rev-vdW-DF2//r2SCAN+rVV10 gives the reaction Ru(EtCp)2 → Ru(EtCp)* + EtCp* (Ru(EtCp)2 = bis(ethylcyclopentadienyl)ruthenium) at a full inhibitor layer of trimethoxy(propyl)silane (bound by Si(nPr)(OMe)3 → SiC5H13O2* + CH2O* + ½ H2; 2.0 per nm²) on clean W(110) (surface cell area 1.48 nm²) (remark: not checked against measurements; a structure isn't fully relaxed; from a constrained structure, not a true saddle; includes a rearrangement of the surface; the inhibitors move aside, over an unknown barrier) a transition-state energy (relative to the separated reactants) of 3.50 eV, an activation barrier (from the adsorbed state) of 4.42 eV and a shift of the transition-state energy by the inhibitor (inhibited less uninhibited surface, each at its best site) of 6.38 eV.
HSE06-D3(BJ)//r2SCAN+rVV10 gives the reaction O-H* + Ru(tmm)(CO)3 → O-Ru(CO)3(tmm·H)* (Ru(tmm)(CO)3 = tricarbonyl(trimethylenemethane)ruthenium) at a full inhibitor layer of butylphosphonic acid (bound by BuPO3H2 + OH* → PC4H10O3* + H2O; 5.4 per nm²), less one molecule per cell, on a-Al2O3 with a surface OH coverage of 7.2 per nm² (surface cell area 1.11 nm²) (remark: not checked against measurements; from a constrained structure, not a true saddle; one patch of a glass that a learned potential made; the reference layer relaxed to a lower form; the slab has a lower form) a transition-state energy (relative to the separated reactants) of 6.80 eV, an activation barrier (from the adsorbed state) of 7.37 eV and a shift of the transition-state energy by the inhibitor (inhibited less uninhibited surface, each at its best site) of 6.14 eV.
PBE0-D3(BJ) on r2SCAN+rVV10 geometries predicts that the reaction Si-C + H2 → Si-H + H-C of one molecule with one Si-C bond in hydrogenated amorphous SiC with 42 atomic percent hydrogen (simulated as Si40C44H60) (at one 1.88 Å bond taken as typical, where the attacked silicon bonds to 1 H and 3 C and the departing carbon to 2 H and 2 Si, making angles of 108°, 111° and 112° with the bond) (remark: barely checked against measurements; the glass is a bond-switching model; other bonds change too; probably about 0.2 eV too low, to judge by coupled cluster on molecules) has a transition-state energy (relative to the free gas and the empty glass) of 2.77 eV and an activation barrier (from the molecule's lowest state beside the bond) of 2.64 eV.
HSE06-D3(BJ)//r2SCAN+rVV10 predicts that the reaction N-[C3H7Cl2Si]* + MoCl5 → N-MoCl4* + [C3H7Cl2Si]Cl at a full inhibitor layer of trichloro(propyl)silane (bound by Si(nPr)Cl3 + H* → SiC3H7Cl2* + HCl; 2.6 per nm²) on a-Si3N4 slab terminated by NH2 (4.3 nm⁻²) and NH (4.3 nm⁻²) (surface cell area 1.16 nm²) (remark: not checked against measurements; from a constrained structure, not a true saddle; its edge-sharing tetrahedra may be unusually reactive; one patch of a glass that a learned potential made; the slab has a lower form) has a transition-state energy (relative to the separated reactants) of 2.85 eV.
optB88-vdW//r2SCAN+rVV10 predicts that the reaction Mo(PhEt)2 → Mo(PhEt)* + PhEt* (Mo(PhEt)2 = bis(ethylbenzene)molybdenum) at a full inhibitor layer of pyridine (bound by pyridine → C5H4N* + ½ H2; 4.5 per nm²), less one molecule per cell, on clean TiN (100) facet (surface cell area 1.78 nm²) (remark: not checked against measurements; a structure isn't fully relaxed; from a constrained structure, not a true saddle) has a transition-state energy (relative to the separated reactants) of 4.41 eV and a shift of the transition-state energy by the inhibitor (inhibited less uninhibited surface, each at its best site) of 4.57 eV.
r2SCAN+rVV10 predicts that the reaction MoO2Cl2 → MoO2Cl* + Cl* at a full inhibitor layer of acetic acid (bound by AcOH → C2H3O2* + ½ H2; 7.6 per nm²) on clean Ru(0001) (surface cell area 1.57 nm²) (remark: not checked against measurements; the inhibitors move aside, over an unknown barrier) has a transition-state energy (relative to the separated reactants) of 0.66 eV and a reaction energy (from the separated reactants to the adsorbed products) of 0.11 eV.
rev-vdW-DF2//r2SCAN+rVV10 predicts that the reaction MoO2Cl2 → MoO2Cl* + Cl* at a full inhibitor layer of trimethoxy(phenyl)silane (bound by SiPh(OMe)3 → SiC9H13O3* + ½ H2; 1.3 per nm²) on clean Mo(110) (surface cell area 1.54 nm²) (remark: not checked against measurements; an unconfirmed saddle) has a transition-state energy (relative to the separated reactants) of -4.04 eV and an activation barrier (from the adsorbed state) of 0.23 eV.
r2SCAN on r2SCAN+rVV10 geometries gives the reaction Si-O + NH3 → Si-NH2 + H-O of one molecule with one Si-O bond in organosilicate glass (SiCOH) with CH3/Si = 2/3 (Si27C18O45H54 model) (one bond chosen as representative, 1.61 Å long, coordination 4 O at the attacked Si and 2 Si at the leaving O, angle at that O 139°) (remark: barely checked against measurements; the glass is a bond-switching model; probably about 0.2 eV too low, to judge by coupled cluster on molecules) a transition-state energy (relative to the free gas and the empty glass) of 1.92 eV and an activation barrier (from the molecule's lowest state beside the bond) of 1.92 eV.
RPBE//r2SCAN+rVV10 gives the etch step (*CH2)SiF2(CH3) + HF(g) + NH3(g) → *CH3 + NH3(g) + SiF3(CH3)(g) (HF breaking the last Si-C back bond, with NH3 as the proton's relay) on hydroxylated α-cristobalite SiO2(101) (4.9 OH/nm², single silanols) (cell area 1.63 nm²) (remark: r2SCAN+rVV10 missed its lab check on barriers; a higher saddle may lie on the way; the saddle covers only a later part of the step) a transition-state energy (relative to the separated reactants) of 0.99 eV.
PBE0-D3(BJ) on r2SCAN+rVV10 geometries gives the reaction Si-OH + H2 → Si-H + H2O of one molecule with one Si-OH bond in a-SiO2 with OH:Si = 1:6 (Si36O75H6 cell) (cleavage of one 1.62 Å bond chosen for a low-lying transition state, between an attacked Si bonded to 4 O and a leaving O bonded to 1 H and 1 Si with a bond angle of 114°) (remark: barely checked against measurements; the glass is a bond-switching model; probably about 0.2 eV too low, to judge by coupled cluster on molecules; the highest of 2 saddles) a transition-state energy (relative to the free gas and the empty glass) of 2.15 eV and an activation barrier (from the molecule's lowest state beside the bond) of 2.29 eV.
rev-vdW-DF2//r2SCAN+rVV10 gives the reaction CoCp2 → Co(C5H5)* + C5H5* (CoCp2 = bis(cyclopentadienyl)cobalt) at a full inhibitor layer of aniline (bound by aniline → C6H6N* + ½ H2; 2.0 per nm²), less one molecule per cell, on clean Co(0001) (surface cell area 1.47 nm²) (remark: not checked against measurements; from a constrained structure, not a true saddle) a transition-state energy (relative to the separated reactants) of -0.35 eV, an activation barrier (from the adsorbed state) of 0.68 eV and a shift of the transition-state energy by the inhibitor (inhibited less uninhibited surface, each at its best site) of 0.51 eV.
rev-vdW-DF2//r2SCAN+rVV10 predicts that the reaction O-H* + HfCp2Cl2 → O-Hf(C5H5)Cl2* + CpH (HfCp2Cl2 = dichlorobis(cyclopentadienyl)hafnium) at a full inhibitor layer of bis(dimethylamino)dimethylsilane (bound by SiMe2(NMe2)2 + H* → SiC4H12N* + C2H7N; 1.7 per nm²) on a-HfO2 with a surface OH coverage of 6.7 per nm² (surface cell area 1.19 nm²) (remark: not checked against measurements; from a constrained structure, not a true saddle; one patch of a glass that a learned potential made) has a transition-state energy (relative to the separated reactants) of 1.97 eV, an activation barrier (from the adsorbed state) of 2.58 eV and a shift of the transition-state energy by the inhibitor (inhibited less uninhibited surface, each at its best site) of 2.39 eV.
rev-vdW-DF2//r2SCAN+rVV10 predicts that the reaction [C5H4N]* + Ru(tmm)(CO)3 → [C5H4N]Ru(tmm)(CO)2* + CO (Ru(tmm)(CO)3 = tricarbonyl(trimethylenemethane)ruthenium) at a full inhibitor layer of pyridine (bound by pyridine → C5H4N* + H*; 3.8 per nm²) on bare C54-TiSi2(001) (1.57 nm² cell) (remark: not checked against measurements; from a constrained structure, not a true saddle; the slab has a lower form) has a transition-state energy (relative to the separated reactants) of 3.62 eV and an activation barrier (from the adsorbed state) of 4.19 eV.
rev-vdW-DF2 on r2SCAN+rVV10 geometries predicts that the reaction Hf-O + H2O → Hf-OH + H-O of one molecule with one Hf-O bond in a-Hf2Si2O5N2 (at one 1.89 Å bond picked as typical, with the attacked Hf bonded to 3 O and 2 N, and the leaving O to 1 Si and 1 Hf at an angle of 157° to the bond) (remark: barely checked against measurements; a learned potential made the glass; probably about 0.2 eV too low, to judge by coupled cluster on molecules; the search is unsure in glasses with a metal; the attacked bond doesn't fully break) has a transition-state energy (relative to the free gas and the empty glass) of 1.16 eV and an activation barrier (from the molecule's lowest state beside the bond) of 1.53 eV.
PBE0-D3(BJ) on r2SCAN+rVV10 geometries predicts that the reaction Hf-O + H2O → Hf-OH + H-O of one molecule with one Hf-O bond in a-HfSiO4 (arithmetic mean across 3 typical bonds) (remark: barely checked against measurements; a learned potential made the glass; probably about 0.2 eV too low, to judge by coupled cluster on molecules; the search is unsure in glasses with a metal; many such bonds gave no path; at some sites the attacked bond doesn't fully break) has a transition-state energy (relative to the free gas and the empty glass) of 0.43 eV.
PBE0-D3(BJ) on r2SCAN+rVV10 geometries gives the reaction Si-C + NH3 → Si-NH2 + H-C of one molecule with one Si-C bond in amorphous silicon oxycarbide with 9% C and no H (modelled as Si42C10O64) (at one 1.89 Å bond picked as typical, with the attacked Si bonded to 2 O and 2 C, and the leaving C to 4 Si at angles of 84°, 103° and 112° to the bond) (remark: barely checked against measurements; the glass is a bond-switching model; probably about 0.2 eV too low, to judge by coupled cluster on molecules) a transition-state energy (relative to the free gas and the empty glass) of 3.47 eV.
r2SCAN+rVV10 predicts that the reaction Si-C + H2O → Si-OH + H-C of one molecule with one Si-C bond in amorphous SiOCN (hydrogen content 11 at.%, cell composition Si40O40N18C10H14) (lowest located in a site search for this bond type) (remark: barely checked against measurements; the glass is a bond-switching model; probably about 0.2 eV too low, to judge by coupled cluster on molecules) has a transition-state energy (relative to the free gas and the empty glass) of 0.39 eV.
r2SCAN+rVV10 predicts that the reaction [C6H6N]* + CoCp2 → C5H5* + [C6H6N]Co(C5H5) (CoCp2 = bis(cyclopentadienyl)cobalt) at a full inhibitor layer of aniline (bound by aniline → C6H6N* + ½ H2; 5.4 per nm²), less one molecule per cell, on clean Cu(111) (surface cell area 1.48 nm²) (remark: not checked against measurements; a lower path may exist; an inhibitor lifts off the surface, over an unknown barrier; from a constrained structure, not a true saddle) has a transition-state energy (relative to the separated reactants) of 2.85 eV and an activation barrier (from the adsorbed state) of 3.60 eV.
HSE06-D3(BJ)//r2SCAN+rVV10 predicts that the reaction O-H* + MoO2Cl2 → O-MoOCl2(OH)* at a full inhibitor layer of ethanol (bound by EtOH + OH* → C2H5O* + H2O; 4.7 per nm²), less one molecule per cell, on amorphous Ta2O5 with 4.7 OH per nm² (1.27 nm² cell) (remark: not checked against measurements; one patch of a glass that a learned potential made; the slab has a lower form) has a transition-state energy (relative to the separated reactants) of -0.49 eV, an activation barrier (from the adsorbed state) of 0.51 eV, a shift of the transition-state energy by the inhibitor (inhibited less uninhibited surface, each at its best site) of 1.25 eV and a reaction energy (from the separated reactants to the adsorbed products) of -0.68 eV.
r2SCAN+rVV10 predicts that the reaction Si-CH3 + HCl → Si-Cl + CH4 of one molecule with one Si-CH3 bond in organosilicate glass (SiCOH) with CH3/Si = 1/3 (Si30C10O55H30 model) (1.84 Å bond selected for a low-energy activated complex, first shell of 3 O and 1 C for the attacked Si, 3 H and 1 Si for the leaving C, Si–C–neighbor angles 111°, 111°, 111°) (remark: barely checked against measurements; the glass is a bond-switching model; probably about 0.2 eV too low, to judge by coupled cluster on molecules) has a transition-state energy (relative to the free gas and the empty glass) of 1.49 eV and an activation barrier (from the molecule's lowest state beside the bond) of 1.95 eV.
optB88-vdW//r2SCAN+rVV10 gives the reaction [C5H7O2]* + HfCl4 → Cl* + [C5H7O2]HfCl3* at a full inhibitor layer of acetylacetone (enol) (bound by Hacac + OH* → C5H7O2* + H2O; 2.0 per nm²), less one molecule per cell, on a-TiO2 with a surface OH coverage of 4.1 per nm² (surface cell area 1.46 nm²) (remark: not checked against measurements; from a constrained structure, not a true saddle; one patch of a glass that a learned potential made) a transition-state energy (relative to the separated reactants) of -1.09 eV and an activation barrier (from the adsorbed state) of 0.56 eV.
r2SCAN on r2SCAN+rVV10 geometries predicts that the reaction B-N + NH3 → B-NH2 + H-N of one molecule with one B-N bond in amorphous sp²-bonded BN (at one 1.46 Å bond picked as typical, with the attacked B bonded to 3 N, and the leaving N to 3 B at angles of 106° and 128° to the bond) (remark: barely checked against measurements; the glass is a bond-switching model; other bonds change too; probably about 0.2 eV too low, to judge by coupled cluster on molecules; the highest of 2 saddles) has a transition-state energy (relative to the free gas and the empty glass) of 2.33 eV.
r2SCAN+rVV10 predicts that the reaction MoOCl4 → MoOCl3* + Cl* (opening one of the surface's Si-Si bonds) on H-capped silicon (100)-(2×1) surface, one H on each atom of the dimers (surface cell area 1.18 nm²) (remark: this method missed its lab check on barriers; a higher saddle may lie on the way; a spin crossing wasn't calculated; from a constrained structure, not a true saddle; its electronic state is in doubt; the path was followed in a higher electronic state) has a transition-state energy (relative to the separated reactants) of -1.60 eV.
HSE06-D3(BJ)//r2SCAN+rVV10 predicts that the ligand transfer F* + Al(CH3)3 → CH3* + AlF(CH3)2, which hands CH3 to a top Ga atom (originally bonded to 3 F and 2 O) on β-Ga2O3(010) slab with a fluorinated surface holding 11.6 F per nm² (1.37 nm² supercell) (remark: r2SCAN+rVV10 missed its lab check on barriers; the saddle may be that of another motion; the surface is metastable, as it has a lower form) has a transition-state energy (relative to the separated reactants) of -2.17 eV, a reverse barrier (from the adsorbed products) of 0.72 eV and an overall barrier (largest rise from any state to a later one, desorption included) of 1.54 eV.
r2SCAN+rVV10 gives the reaction O-[C6H11]* + Hf(NMe2)4 → O-Hf(NMe2)3* + [C6H11]NMe2 (Hf(NMe2)4 = tetrakis(dimethylamido)hafnium) at a full inhibitor layer of 3-hexyne (bound by hexyne + H* → C6H11*; 2.8 per nm²), less one molecule per cell, on native copper oxide modeled as Cu2O(100) with 5.6 bridging OH nm⁻² (surface cell area 1.43 nm²) (remark: not checked against measurements; an unconfirmed saddle) a transition-state energy (relative to the separated reactants) of 0.57 eV and an activation barrier (from the adsorbed state) of 1.41 eV.
r2SCAN+rVV10 predicts that the reaction Si-CH3 + H2O → Si-OH + CH4 of one molecule with one Si-CH3 bond in low-k organosilicate glass (SiCOH) with a 1:1 CH3:Si ratio (Si22C22O33H66 supercell) (for one representative 1.84 Å Si–C bond, attacked Si coordinated by 3 O and 1 C, leaving C by 3 H and 1 Si, at 109°, 111° and 113° to the breaking bond) (remark: barely checked against measurements; the glass is a bond-switching model; probably about 0.2 eV too low, to judge by coupled cluster on molecules) has a transition-state energy (relative to the free gas and the empty glass) of 1.83 eV and an activation barrier (from the molecule's lowest state beside the bond) of 1.97 eV.